Computed values

formula & case & method & remark & result \\
\hline
an As vacancy with added F near the interface of Al2O3 on cation-terminated In0.5Ga0.5As(001) & 7.9 Å into the In0.5Ga0.5As from interface 1, the upper cation-terminated (001) face of In0.5Ga0.5As against Al2O3 & r2SCAN & one site in one model; the same calculation in HSE06 missed its lab check & thermodynamic charge transition level ε(+2/0) referenced to the In$_{0.5}$Ga$_{0.5}$As valence band maximum 0.05 eV \\
Ga-vacancy defect near the interface of a pseudomorphically strained In$_{0.5}$Ga$_{0.5}$As epilayer on InP(001) & 8.1 Å into the In$_{0.5}$Ga$_{0.5}$As from interface 1, site bonded to 4 As & r2SCAN & one site in one model; one charge is only metastable; the defect moves or rebonds away from this site; not converged with the cell's size; the same calculation in HSE06 missed its lab check & thermodynamic charge transition level ε(+3/+1) referenced to the In$_{0.5}$Ga$_{0.5}$As valence band maximum -0.43 eV; thermodynamic charge transition level ε(+1/0) referenced to the In$_{0.5}$Ga$_{0.5}$As valence band maximum 0.67 eV; thermodynamic charge transition level ε(+1/-3) referenced to the In$_{0.5}$Ga$_{0.5}$As valence band maximum 0.32 eV \\